First-principles data

baddeleyite-type hafnium dioxide, Sc–Cu defect pair (Sc(Hf)–Cu(i)), charge -1, spin 1/2, about C1 symmetry, nucleus: Cu with 3 O at 1.94 to 2.27 Å, 1 Sc at 2.58 Å and 3 Hf at 2.58 to 2.75 Å, part of the defect and with the most spin by DD-PBE0 on HSE06 geometries (remark: this charge is never the stable one) => net spin on the atom (in its Voronoi cell) 0.260 electrons
4H-carborundum (space group P63mc), Cl–Ti defect pair (Cl(C)–Ti(Si)), 4H polytype, charge +1, spin 1, on the quasi-cubic site of C and the quasi-cubic site of Si, about Cs symmetry, nucleus: Si with 3 C at 1.83 to 1.84 Å and 2 Si at 2.61 to 2.62 Å, 4.14 Å from the atom with the most spin by hybrid DFT (HSE06) (remark: the ground state is unsure) => net spin on the atom (in its Voronoi cell) 0.361 electrons, net s spin on the atom (in its PAW sphere) 0.017 electrons, net p spin on the atom (in its PAW sphere) 0.157 electrons, net d spin on the atom (in its PAW sphere) 0.011 electrons